{"formula": "zinc-blende InP", "sg": "F-43m", "case": "Mg on In's site next to Se on P's site, charge 0", "xc": "DFT-r2SCAN", "remark": "such values missed their lab check, which had only other elements; one k-point can split like atoms by about 0.3 eV", "P 2p core-electron binding energy shift ΔCEBE referenced to defect-free bulk (initial-state model, mean of 3 atoms at a distance of 3.1 Å from the defect centre) [eV]": -0.46, "In 3d core-electron binding energy shift ΔCEBE referenced to defect-free bulk (initial-state model, mean of 3 atoms at a distance of 3.4 Å from the defect centre) [eV]": 0.35, "In 3d core-electron binding energy shift ΔCEBE referenced to defect-free bulk (initial-state model, mean of 5 atoms at a distance of 4.3 Å from the defect centre) [eV]": -0.07, "In 3d core-electron binding energy shift ΔCEBE referenced to defect-free bulk (initial-state model, mean of 3 atoms at a distance of 5.2 Å from the defect centre) [eV]": -0.10, "P 2p core-electron binding energy shift ΔCEBE referenced to defect-free bulk (initial-state model, mean of 2 atoms at a distance of 5.3 Å from the defect centre) [eV]": 0.11}